Calculated properties

MgTa4N3 (R-3m), partner: GaN(10-10)
functional: r2SCAN with HSE06's edges
Schottky barrier for electrons against GaN(10−10) by r2SCAN with HSE06's edges: 2.01 eV
Schottky barrier for holes against GaN(10−10) by r2SCAN with HSE06's edges: 1.19 eV

Ni3Be2Zn2 (I4/mmm), partner: GaN(10-10)
functional: r2SCAN with HSE06's edges
Schottky barrier for electrons against GaN(10−10) by r2SCAN with HSE06's edges: 1.50 eV
Schottky barrier for holes against GaN(10−10) by r2SCAN with HSE06's edges: 1.70 eV